With optB88-vdW//rev-vdW-DF2, we obtain for CH3C(CH)CHC(CH3)CH2O* on Ru(10-11) (remark: the same calculation in rev-vdW-DF2 missed its lab check) a ΔE_f (vs. CH4(g), H2O(g), H2(g)) of 4.39 eV.